## Zn2SeS (P3m1)
r2SCAN meta-GGA results
spontaneous polarization P_s: 60.5 μC/cm²
barrier height for polarisation switching, upper bound: 192 meV/atom
polar well depth ΔE per atom (upper bound): 192 meV/atom
intrinsic coercive field E_c (upper bound): 39.0 MV/cm
excess energy of the non-polar reference phase over the polar crystal: 192 meV/atom

## Ba5As2OSe (Cmc21)
r²SCAN+rVV10 results
spontaneous polarization P_s: 11.6 μC/cm²
barrier height for polarisation switching, upper bound: 31.5 meV/atom
polar well depth ΔE per atom (upper bound): 31.5 meV/atom
intrinsic coercive field E_c (upper bound): 46.0 MV/cm
excess energy of the non-polar reference phase over the polar crystal: 31.5 meV/atom